At the HSEsol level, Ge2 Ni6 Si2 Ti1 (space group Amm2) shows a volume per atom of 11.8 A^3/atom. According to r2SCAN+SOC, Hf2Au8Zn (space group Immm) (remark: doubtful: it includes the strain energy of another functional's geometry) has a ΔEf of -0.39 eV per atom.